optPBE-vdW predicts that intermetallic Ta5Cr2 (#166) (+0.75% biaxial strain in the (0001) plane) has a mean atomic volume of 16.6 A^3/atom.

vdW-DF-C09 gives intermetallic BaCu2Ga (#166) a near-Fermi-level density of states (DOS, window half-width ≈ 0.2 eV) of 0.514 states/eV per atom and a mean Fermi speed of 5.666 10⁵ m/s.